Simulation summary

surface reaction MoO(OH)Br₂(ads) + H(ads) → MoOBr₂(ads) + H₂O(ads) on Mo(111); RPBE//rev-vdW-DF2 (remark: the barrier may be far too high, as the path may not begin at the reactant's lowest pose; only an estimate, as no saddle converged; further bonds break past the saddle); ΔE‡ from the separately adsorbed reactants: 1.12 eV
the reaction Ru(C2H5)Cp(CO)2* + O* → Ru(C2H4)Cp(CO)2* + OH* on Ru(0001); rev-vdW-DF2 (remark: this method missed its lab check); ΔE‡ from the separately adsorbed reactants: 1.67 eV